Calculated properties

TaBiCa2O6 in C2/m, no. 12 by r²SCAN => crystallographic density Dx 6.718 g/cc, mean distance to the closest neighbouring atom 2.096 angstrom, lattice parameter a 9.912 angstrom, b 5.856 angstrom, cell length c 5.782 angstrom, β (conventional cell) 123.5 deg
BaRbAs in P-62m, no. 189 by GGA-PBEsol => crystallographic density Dx 4.568 g/cc, mean distance to the closest neighbouring atom 3.375 angstrom, lattice parameter a 8.681 angstrom, cell length c 4.975 angstrom, average nearest-neighbor distance at the 12-coordinate Rb site 3.697 angstrom
HfSrO3 in P4mm, no. 99 by GGA-PBEsol => crystallographic density Dx 7.583 g/cc, lattice parameter a 4.094 angstrom, cell length c 4.104 angstrom, shortest interatomic distance involving Hf 2.024 angstrom [expt.: HfSrO3 (orthorhombic perovskite, Pnma): density 7.6 g/cm³]
WTiCu6Se8 in F-43m, no. 216 by r²SCAN => crystallographic density Dx 5.927 g/cc, mean distance to the closest neighbouring atom 2.409 angstrom, lattice parameter a 11.17 angstrom, average nearest-neighbor distance at the 4-coordinate Ti site 2.430 angstrom
fluorite-type GeO2 by HSE06 => crystallographic density Dx 6.587 g/cc, mean distance to the closest neighbouring atom 2.046 angstrom, lattice parameter a 4.725 angstrom, shortest interatomic distance involving Ge 2.046 angstrom [expt.: GeO2 (argutite, P42/mnm): density 6.28 g/cm³ (from X-ray cell)]
Ni3Pt2Y3 in P-62m, no. 189 by r²SCAN => crystallographic density Dx 9.387 g/cc, mean distance to the closest neighbouring atom 2.632 angstrom, lattice parameter a 6.540 angstrom, cell length c 3.978 angstrom, average nearest-neighbor distance at the 12-coordinate Ni site 3.029 angstrom
AlNaS2 in R-3m, no. 166 by HSE06 => crystallographic density Dx 2.222 g/cc, mean distance to the closest neighbouring atom 2.464 angstrom, lattice parameter a 3.583 angstrom, cell length c 23.01 angstrom, average nearest-neighbor distance at the 2-coordinate Na site 2.553 angstrom
Ru2BaSbP in I4mm, no. 107 by r²SCAN => crystallographic density Dx 7.277 g/cc, mean distance to the closest neighbouring atom 2.603 angstrom, lattice parameter a 4.171 angstrom, cell length c 12.91 angstrom, average nearest-neighbor distance at the 4-coordinate Sb site 2.587 angstrom
ordered Zr1.5Ti0.5HfGe2 in Amm2, no. 38 by r²SCAN => crystallographic density Dx 8.605 g/cc, mean distance to the closest neighbouring atom 2.695 angstrom, lattice parameter a 3.683 angstrom, b 10.11 angstrom, cell length c 10.05 angstrom, average nearest-neighbor distance at the 4-coordinate Hf site 2.792 angstrom
ordered HfGe0.5Si0.5O4 in I-4, no. 82 by r²SCAN => crystallographic density Dx 8.147 g/cc, mean distance to the closest neighbouring atom 1.781 angstrom, lattice parameter a 4.780 angstrom, cell length c 10.45 angstrom
MoS3 in Cmcm, no. 63 by rVV10 => crystallographic density Dx 3.543 g/cc, mean distance to the closest neighbouring atom 2.253 angstrom, lattice parameter a 4.321 angstrom, b 17.89 angstrom, cell length c 4.658 angstrom, mean first-shell distance ⟨R⟩ for the S site 2.328 angstrom
PtNi2IrSc2 in P1, no. 1 by r²SCAN => crystallographic density Dx 10.87 g/cc, mean distance to the closest neighbouring atom 2.572 angstrom, lattice parameter a 4.928 angstrom, b 5.041 angstrom, cell length c 8.636 angstrom
Ac2ZnO4 in I4/mmm, no. 139 by GGA-PBEsol => crystallographic density Dx 9.479 g/cc, mean distance to the closest neighbouring atom 2.213 angstrom, lattice parameter a 3.938 angstrom, cell length c 13.18 angstrom, average nearest-neighbor distance at the 4-coordinate Zn site 1.969 angstrom
BiCoS3 in C2/m, no. 12 by r²SCAN+rVV10 => crystallographic density Dx 5.529 g/cc, mean distance to the closest neighbouring atom 2.312 angstrom, lattice parameter a 6.025 angstrom, b 10.31 angstrom, cell length c 7.475 angstrom, β (conventional cell) 109.6 deg
WYF6 in Fm-3m, no. 225, -0.5% (001) biaxial strain by r²SCAN => crystallographic density Dx 4.323 g/cc, mean distance to the closest neighbouring atom 2.053 angstrom, distance from yttrium to the closest atom in its first coordination shell 2.161 angstrom, longest Y bond length in the first coordination shell 2.174 angstrom, εzz (z normal to the (001) plane) 0.084 %
Bi2ScBa3O9 in P-3m1, no. 164 by r²SCAN => crystallographic density Dx 7.295 g/cc, mean distance to the closest neighbouring atom 2.297 angstrom, lattice parameter a 6.020 angstrom, cell length c 7.389 angstrom, average nearest-neighbor distance at the 6-coordinate Bi site 2.143 angstrom
BiGaPt2Hf2 in Pmn21, no. 31 by r²SCAN => crystallographic density Dx 13.52 g/cc, mean distance to the closest neighbouring atom 2.653 angstrom
Hf2ZrS in Cmcm, no. 63 by r²SCAN => crystallographic density Dx 10.49 g/cc, mean distance to the closest neighbouring atom 2.680 angstrom, lattice parameter a 3.585 angstrom, b 10.11 angstrom, cell length c 8.392 angstrom, average nearest-neighbor distance at the 3-coordinate Hf site 2.703 angstrom
C2N2Te4 in P21/c, no. 14 by rVV10 => crystallographic density Dx 4.027 g/cc, mean distance to the closest neighbouring atom 1.796 angstrom, lattice parameter a 9.493 angstrom, b 9.172 angstrom, cell length c 11.46 angstrom, β (conventional cell) 111.7 deg
ordered Mg0.25Cd0.25Hg0.5Se in Pmm2, no. 25 by HSE06 => crystallographic density Dx 6.204 g/cc, mean distance to the closest neighbouring atom 2.623 angstrom
SnVSe3Te in Pm, no. 6 by r²SCAN+D3(BJ) => crystallographic density Dx 5.907 g/cc, mean distance to the closest neighbouring atom 2.590 angstrom, lattice parameter a 6.236 angstrom, b 3.532 angstrom, cell length c 6.820 angstrom, β (conventional cell) 91.39 deg
Ni4HfScSi2 in Amm2, no. 38 by r²SCAN => crystallographic density Dx 7.954 g/cc, mean distance to the closest neighbouring atom 2.395 angstrom, lattice parameter a 6.460 angstrom, b 3.556 angstrom, cell length c 9.350 angstrom, average nearest-neighbor distance at the 3-coordinate Ni site 2.317 angstrom
InYOTe2 in P4/nmm, no. 129 by r²SCAN => crystallographic density Dx 5.941 g/cc, mean distance to the closest neighbouring atom 2.614 angstrom, lattice parameter a 3.964 angstrom, cell length c 16.89 angstrom, mean first-shell distance ⟨R⟩ for the Te site 3.111 angstrom
W2ReS3Se3 in Cm by r²SCAN+D3(BJ) => crystallographic density Dx 8.504 g/cc, mean distance to the closest neighbouring atom 2.430 angstrom, lattice parameter a 12.86 angstrom, b 3.236 angstrom, cell length c 9.824 angstrom, β (conventional cell) 122.1 deg
SnCr2MnSe6 in R3, no. 146 by r²SCAN => crystallographic density Dx 5.638 g/cc, mean distance to the closest neighbouring atom 2.565 angstrom, lattice parameter a 6.583 angstrom, cell length c 17.69 angstrom, average nearest-neighbor distance at the 6-coordinate Sn site 2.707 angstrom
Pt3O8 in R-3, no. 148 by r²SCAN => crystallographic density Dx 10.09 g/cc, mean distance to the closest neighbouring atom 1.950 angstrom, lattice parameter a 7.044 angstrom, cell length c 8.194 angstrom, average nearest-neighbor distance at the 6-coordinate Pt site 1.975 angstrom
Pt3Ta in Pm-3m, no. 221, +2% (110) biaxial strain by r²SCAN => crystallographic density Dx 19.86 g/cc, mean distance to the closest neighbouring atom 2.755 angstrom, distance from tantalum to the closest atom in its first coordination shell 2.755 angstrom, longest Ta bond length in the first coordination shell 2.867 angstrom, εzz (z normal to the (110) plane) -1.974 %
Ga4Nb3 in Immm, no. 71 by r²SCAN => crystallographic density Dx 8.086 g/cc, mean distance to the closest neighbouring atom 2.510 angstrom, lattice parameter a 3.436 angstrom, b 3.883 angstrom, cell length c 17.16 angstrom, mean first-shell distance ⟨R⟩ for the Ga site 2.384 angstrom
Al3NiGd3Ge2 in P-62m, no. 189 by GGA-PBEsol => crystallographic density Dx 7.288 g/cc, mean distance to the closest neighbouring atom 2.701 angstrom, lattice parameter a 6.916 angstrom, cell length c 4.162 angstrom, average nearest-neighbor distance at the 11-coordinate Gd site 3.090 angstrom
InSbTe3 in P3m1, no. 156 by r²SCAN+D3(BJ) => crystallographic density Dx 6.374 g/cc, mean distance to the closest neighbouring atom 2.970 angstrom, lattice parameter a 4.264 angstrom, cell length c 10.25 angstrom, mean first-shell distance ⟨R⟩ for the Te site 3.038 angstrom
Co4RuIrSc2C2 in I4/mmm, no. 139 by r²SCAN => crystallographic density Dx 8.788 g/cc, mean distance to the closest neighbouring atom 2.116 angstrom, lattice parameter a 5.485 angstrom, cell length c 8.077 angstrom, average nearest-neighbor distance at the 2-coordinate Ir site 2.035 angstrom
Au4BaSe3 in Cmcm, no. 63 by r²SCAN => crystallographic density Dx 10.01 g/cc, mean distance to the closest neighbouring atom 2.703 angstrom, lattice parameter a 3.982 angstrom, b 17.43 angstrom, cell length c 11.11 angstrom, mean first-shell distance ⟨R⟩ for the Au site 2.969 angstrom